First-principles data

Formula  Case  Method  Remark  E_seg,min (from a substitutional site in bulk TiSi2, negative if bound) [eV]
Al substituting for Ti at the coincidence interface of C54 TiSi2(001) with Si-terminated 3C-SiC(111)  one solute atom per 0.59 nm², matched at 3:7 surface cells, rotated by 10.7°, SiC strained by 1.6% and 1%, with a the shortest axis and c the longest  RPBE  not checked against measurements; an idealized interface, with no sites tried inside the SiC  -1.19